Simulation summary

1. amorphous In-Ga-Zn oxide (In:Ga:Zn = 1:1:4), Zn atom (bonded to 4 O; 1.89 Å from the defect) at an O vacancy (charge +2; the missing O was bonded to 4 Zn; nearest metals Zn at 1.9 Å, Zn at 2.0 Å, Zn at 2.2 Å, Zn at 2.5 Å and Zn at 3.4 Å): HSE06 on r2SCAN geometries (remark: such values missed their lab check; a learned potential made the glass; includes a lasting rearrangement of the glass) C_Q(⁶⁷Zn) -21.2 MHz
2. amorphous Ga-Zn oxide (Ga:Zn = 1:1), Zn atom (with a share of the trapped electrons; neighbours O at 1.95, 2.04 and 2.34 Å; nearest metal Ga at 2.41 Å; 2.73 Å from the defect) at interstitial H (charge -1; as a hydroxyl; nearest metals Zn at 2.2 Å, Ga at 2.5 Å, Zn at 2.5 Å, Zn at 2.7 Å and Ga at 3.0 Å): LAK on r2SCAN geometries (remark: such values missed their lab check; a learned potential made the glass; metals trap two of the electrons; the sign means little, as η is near 1) C_Q(⁶⁷Zn) 27.4 MHz, η<sub>Q</sub> 0.94
3. amorphous In-Zn oxide (In:Zn = 1:1), Zn atom (bonded to 4 O; 2.70 Å from the defect) at interstitial H (charge -1; as H on metal; nearest metals Zn at 1.6 Å, In at 2.0 Å, In at 2.7 Å, Zn at 2.7 Å and Zn at 2.8 Å): r2SCAN (remark: such values missed their lab check; a learned potential made the glass; usually not the lowest form at this charge; includes a lasting rearrangement of the glass) C_Q(⁶⁷Zn) 32.7 MHz, η<sub>Q</sub> 0.68
4. In-Ga-Zn oxide (amorphous, 1:3:6 metal atomic ratio), Zn atom (bonded to 3 O; 3.12 Å from the defect) at interstitial H (charge +1; as a hydroxyl; nearest metals Ga at 2.5 Å, Zn at 2.6 Å, In at 3.0 Å, Zn at 3.0 Å and Zn at 3.1 Å): HSE06 on r2SCAN geometries (remark: such values missed their lab check; a learned potential made the glass) C_Q(⁶⁷Zn) 60.9 MHz
5. amorphous In-Ga-Zn oxide (In:Ga:Zn = 2:1:3), Zn atom (bonded to 4 O; 4.00 Å from the defect) at an O vacancy (charge 0; the missing O was bonded to 1 In and 2 Zn; nearest metals Zn at 1.2 Å, In at 1.8 Å, Zn at 2.5 Å, Zn at 3.3 Å and Zn at 3.3 Å): HSE06 on r2SCAN geometries (remark: such values missed their lab check; a learned potential made the glass) C_Q(⁶⁷Zn) -10.5 MHz
6. amorphous In-Ga-Zn oxide (In:Ga:Zn = 1:3:2), Zn atom (bonded to 4 O; 2.81 Å from the defect) at an O vacancy (charge 0; the missing O was bonded to 2 Ga and 1 Zn; nearest metals Ga at 1.7 Å, Ga at 1.7 Å, Zn at 2.8 Å, Ga at 3.2 Å and Ga at 3.3 Å): HSE06 on r2SCAN geometries (remark: such values missed their lab check; a learned potential made the glass) C_Q(⁶⁷Zn) 36.1 MHz
7. amorphous InGaZnO4, Zn atom (with a share of the trapped electrons; neighbours O at 2.03, 2.04 and 2.07 Å; nearest metal In at 2.64 Å; 5.49 Å from the defect) at interstitial H (charge -1; as a hydroxyl; nearest metals Ga at 2.6 Å, Ga at 2.7 Å, In at 2.9 Å, Ga at 3.0 Å and Ga at 3.4 Å): HSE06 on r2SCAN geometries (remark: such values missed their lab check; a learned potential made the glass; metals trap two of the electrons, and in HSE06 such forms are almost never as stable as charge +1; includes a lasting rearrangement of the glass) C_Q(⁶⁷Zn) 20.5 MHz, η<sub>Q</sub> 0.48
8. amorphous In-Zn-O with In:Zn = 1:2, Zn atom (bonded to 4 O; to 5 O without the defect; 2.35 Å from the defect) at interstitial H (charge +1; as a hydroxyl; nearest metals Zn at 2.3 Å, In at 2.5 Å, In at 2.6 Å, In at 2.8 Å and In at 2.9 Å): HSE06 on r2SCAN geometries (remark: such values missed their lab check; a learned potential made the glass) C_Q(⁶⁷Zn) 19.1 MHz
9. amorphous In-Zn-O with In:Zn = 1:5, Zn atom (bonded to 4 O; 3.55 Å from the defect) at an O vacancy holding two H (charge +2; as one H on metal and a hydroxyl; the missing O was bonded to 4 Zn; nearest metals Zn at 1.7 Å, Zn at 2.0 Å, Zn at 2.2 Å, Zn at 2.6 Å and In at 3.1 Å): HSE06 on r2SCAN geometries (remark: such values missed their lab check; a learned potential made the glass; includes a lasting rearrangement of the glass) C_Q(⁶⁷Zn) -55.0 MHz
10. amorphous Ga-Zn-O with Ga:Zn = 2:1, Zn atom (bonded to 4 O; 2.44 Å from the defect) at interstitial H (charge -1; as a hydroxyl; nearest metals Ga at 2.4 Å, Zn at 2.4 Å, Zn at 2.5 Å, Ga at 3.0 Å and Ga at 3.4 Å): LAK on r2SCAN geometries (remark: such values missed their lab check; a learned potential made the glass; metals trap two of the electrons; includes a lasting rearrangement of the glass) C_Q(⁶⁷Zn) -19.0 MHz
11. amorphous In-Zn-O with In:Zn = 1:3, Zn atom (bonded to 5 O and 1 H; to 5 O without the defect; 2.07 Å from the defect) at an O vacancy holding one H (charge -1; as H on metal; the missing O was bonded to 1 In and 3 Zn; nearest metals Zn at 1.3 Å, In at 2.0 Å, Zn at 2.1 Å, Zn at 2.3 Å and Zn at 3.1 Å): LAK on r2SCAN geometries (remark: such values missed their lab check; a learned potential made the glass; it may ionize in a larger cell; metals trap two of the electrons, and in HSE06 such forms are almost never as stable as charge +1) C_Q(⁶⁷Zn) 16.0 MHz
12. amorphous Ga-Zn-O with Ga:Zn = 1:5, Zn atom (bonded to 5 O; 3.39 Å from the defect) at interstitial H (charge -1; as H on metal; nearest metals Zn at 1.6 Å, Zn at 1.8 Å, Zn at 3.0 Å, Zn at 3.0 Å and Zn at 3.2 Å): HSE06 on r2SCAN geometries (remark: such values missed their lab check; a learned potential made the glass; usually not the lowest form at this charge) C_Q(⁶⁷Zn) 18.2 MHz
13. amorphous In-Ga-Zn oxide (In:Ga:Zn = 5:1:6), Zn atom (bonded to 5 O; 3.54 Å from the defect) at interstitial H (charge -1; as H on metal; nearest metals Zn at 1.7 Å, In at 1.9 Å, Zn at 2.2 Å, Zn at 3.3 Å and Zn at 3.3 Å): LAK on r2SCAN geometries (remark: such values missed their lab check; a learned potential made the glass; usually not the lowest form at this charge) C_Q(⁶⁷Zn) -9.2 MHz
14. In-Ga-Zn oxide (amorphous, 1:4:1 metal atomic ratio), Zn atom (bonded to 4 O at 1.90 to 2.19 Å), non-defective cell, melt-quench realization 7: HSE06 on r2SCAN geometries (remark: such values missed their lab check; a learned potential made the glass) C_Q(⁶⁷Zn) 37.9 MHz
15. amorphous In-Zn oxide (In:Zn = 2:1), Zn atom (bonded to 4 O at 1.92 to 2.07 Å), defect-free, quenched sample 8: r2SCAN (remark: such values missed their lab check; a learned potential made the glass) C_Q(⁶⁷Zn) 17.9 MHz, η<sub>Q</sub> 0.61
16. In-Ga-Zn oxide (amorphous, 3:2:1 metal atomic ratio), Zn atom (neighbours O at 1.87, 1.89 and 2.01 Å; nearest metal Zn at 3.18 Å; 2.47 Å from the defect) at an O vacancy (charge +2; the missing O was bonded to 1 In, 1 Ga and 2 Zn; nearest metals Ga at 2.3 Å, Zn at 2.3 Å, Zn at 2.5 Å, In at 2.6 Å and Zn at 3.1 Å): r2SCAN (remark: such values missed their lab check; a learned potential made the glass) C_Q(⁶⁷Zn) 49.5 MHz, η<sub>Q</sub> 0.49